* Mg4AgGa5 (110) in No. 123, 6.3 Å film: DFT (PBEsol) density of states N(E) averaged over approximately E_F ± 0.2 eV 0.449 states/eV per atom
* MgSc3Ni2 (110) in No. 123, 6.7 Å film: DFT (PBEsol) (remark: doubtful) density of states N(E) averaged over approximately E_F ± 0.2 eV 0.788 states/eV per atom
* BaGeAs (11-20) in No. 187, 4.6 Å film: DFT-LDA density of states N(E) averaged over approximately E_F ± 0.2 eV 0.465 states/eV per atom
* ZrPt8 in No. 139: HSE06 hybrid DFT density of states N(E) averaged over approximately E_F ± 0.2 eV 0.724 states/eV per atom